HISS run on O vacancy with added NH near the interface of SiO2 on the polar faces of 4H-SiC, a-SiO₂, 0.7 Å from interface 2 with the C-terminated (0001̄) face of 4H-SiC (remark: one site in one model; the same calculation in HSE06 missed its lab check) finished: transition level above valence band of 4H-SiC (+1/0) = 0.54 eV